Computed values

| formula | symmetry | case | method | lowest optical-branch frequency at the BZ center (negative for an imaginary mode) [1/cm] | Tr(κ<sub>L</sub>)/3 at 300 K [W m⁻¹ K⁻¹] | phonon thermal conductivity κ<sub>ph</sub> in the plane normal to c at 300 K [W m⁻¹ K⁻¹] | lattice thermal conductivity parallel to c (300 K) [W m⁻¹ K⁻¹] | lattice thermal conductivity (κ<sub>xx</sub> + κ<sub>yy</sub> + κ<sub>zz</sub>)/3 at 300 K with one isotope per element [W m⁻¹ K⁻¹] |
|---|---|---|---|---|---|---|---|---|
| trigonal AlSiCN | P3m1, no. 156 | at p = 4 GPa | GGA-PBEsol | 241.8 | 321.4 | 358.5 | 247.1 | 332.4 |